DFT results

| formula | case | theory | Ge–F distance (bond formed in the reaction) [Å] | Mayer bond order of the new Ge–F bond made by the reaction |
|---|---|---|---|---|
| complex of InHF2 with GeH3F formed when InF3 and GeH4 exchange ligands in the gas phase | total electron spin 0 | ωB97X-D3(BJ) | 1.82 | 0.68 |